Computed values

When Rh3In3Ge4 (Im-3m) is calculated with r2SCAN meta-GGA, the magnetic moment is 0.00 μB per atom.

We ran our DFT code (PBEsol) on Si: silicon with 2 P added and 1 Si removed, structure 8bf4fe and found that its energy relative to the initial configuration is 0.05 eV.

We ran r2SCAN meta-GGA on Mg2SnO4 (P4122) and found that its magnetic moment is 0.00 μB per atom.

When the Nd-Mg-Ni compound NdMg₂Ni (Cmcm) is calculated with r2SCAN, with faces that a learned potential relaxed and DFT didn't, the 5 nm particle formation energy from slabs optimized with a machine learning potential rather than DFT is -0.010 eV atom⁻¹.

We ran r2SCAN+rVV10 on Ga₃Ba₃SiH (Imm2) and found that its cell volume per atom is 27.4 Å³ per atom.

When BiLuO₂Cl₂ (P2₁/m) is calculated with HSE06 hybrid DFT, the theoretical smallest direct gap is 5.17 eV.

When the negatively charged NV center with a side-site silicon atom in diamond strained by (+1%, +1%, 0%) with carbon-13 at 0.56% and silicon-29 at 10% abundance is calculated with our DFT code (PBE, 216 sites) and PyCCE, the isotropic ¹³C hyperfine coupling constant A_iso at C1 is 123 MHz, the number of nuclear memory qubits per defect is 0.277, the inhomogeneous dephasing time T2* is 3.36 µs and the transverse relaxation time T2 is 1.77 ms.

We ran a learned potential, on slabs that it relaxed and DFT didn't on La₂O₂Se (P3̄m1) and found that its ⟨γ⟩_Wulff (MLIP-relaxed slabs, not DFT-relaxed) is 0.76 J m⁻², its area fraction of the dominant facet family in the Wulff shape (MLIP-relaxed slabs, no DFT relaxation) is 93 %, its flatness of the Wulff polyhedron based on surface slabs relaxed only with a machine-learned force field is 1, its elongation of the equilibrium crystal shape from slabs relaxed with a machine-learned potential rather than DFT is 1.23 and its Wulff particle sphericity Ψ (surface slabs relaxed by a machine-learning force field, not DFT) is 0.83.

When a (110) slab of Ca₃SbO (Pm3̄m) is calculated with DFT (PBE), the surface energy σ is 0.35 J m⁻².

When AlInAs₂ (0.5 µm, 1e15 cm⁻³ doping) is calculated with VASP (PBE), the breakdown voltage is 19.7 V, the common logarithm of the tunnelling current at the onset of breakdown is 2.28 A/cm², the electron impact ionization threshold is 2.67 eV and the electron drift velocity vn at electrical breakdown is 0.545 10⁷ cm/s.

When the calcium yttrium oxide Ca₃Y₂O₆ (C2) is calculated with r2SCAN meta-GGA, the formation energy per atom is -3.42 eV atom⁻¹.

We ran r2SCAN meta-GGA on a (110) slab of Ba-Ni-Sn compound BaNiSn₂ (Cmcm) (spin polarisation off) and found that its vacuum work function is 2.68 eV.

When La₂O₂Te (P3̄m1) is calculated with r2SCAN meta-GGA, the magnetic moment is 0.00 μB per atom.

We ran r2SCAN+rVV10 on the lithium europium telluride Li₂EuTe₂ (P3̄m1) (face: (0 0 1)) and found that its surface energy weighted by Wulff facet area fractions is 0.40 J m⁻², its area fraction of the dominant facet family in the Wulff shape is 76 %, its flatness of the Wulff construction is 1.25, its degree of elongation of the equilibrium particle shape is 1, its equilibrium morphology sphericity is 0.84 and its 5 nm particle formation energy is -1.389 eV atom⁻¹.

We ran r2SCAN meta-GGA on the neptunium cobalt antimonide NpCoSb₂ (P4/nmm) and found that its formation energy per atom is -0.53 eV atom⁻¹.

When the zirconium mercury bismuth nitride Zr₂HgBi₂N (P3̄m1) is calculated with r2SCAN meta-GGA, the magnetic moment is 0.00 μB per atom.